Computed values

Within DFT (PBEsol), RbS₂Se₂TlYb₂ (R3m) (SL with (m, n) = (1, 1)) (remark: doubtful) is found to have a ΔH_f of -1.4 eV/atom. Within DFT (PBE), NaBiTeSe (P3m1) (2 + 2 superlattice) is found to have a cell volume per atom of 39 A^3/atom. A sheet of HfSe2 (two layers, parallel, Se over Se) was studied in DFT-LDA, where its calculated lowest direct band-gap energy E_dir equals 0.839 eV. Within r2SCAN meta-GGA, ordered Mg₀.₅Zn₀.₅Se (Pmc2₁) (SL with (m, n) = (1, 1)) is found to have an electron effective mass of 0.18 m_0. Within PBE+D3(BJ), CaClNSr (R3m) (remark: doubtful: it includes the strain energy of another functional's geometry) is found to have a ΔH_f of -1.9 eV/atom. C₂N₂Ta₂TiW (P3m1) (SL with (m, n) = (1, 1)) was studied in DFT (PBE), where its cell volume per atom equals 11 A^3/atom. Within DFT (PBEsol), Li₂NbO₇SrTa (P4/mmm) (SL with (m, n) = (2, 2)) is found to have a directional harmonic mean hole mass ⟨1/m_h*⟩⁻¹ of 1.642 m_0. Within PET-OMAD-S (machine-learned potential), ordered Ga₀.₅Al₀.₅As₀.₅Sb₀.₅ (R3m) is found to have a cell volume per atom of 26 A^3/atom. A sheet of InTe (two layers, turned 180°, Te over In) was studied in DFT-LDA, where its VBM depth below vacuum equals 5.1 eV. Within PET-MAD-S 1.6 (machine-learned potential), HfNTi (Pmn2₁) is found to have a cell volume per atom of 14 A^3/atom. ordered AlSb₀.₅As₀.₅ (P-4m2) (SL with (m, n) = (1, 1)) was studied in MS2, where its cell volume per atom equals 26 A^3/atom. Within PBE+D3(BJ), SbAsSSeI2 (P21) (2 + 2 superlattice) is found to have an average distance d_avg from Sb to the 3 nearest atoms of 2.752 Å and an average distance d_avg from As to the 3 nearest atoms of 2.461 Å.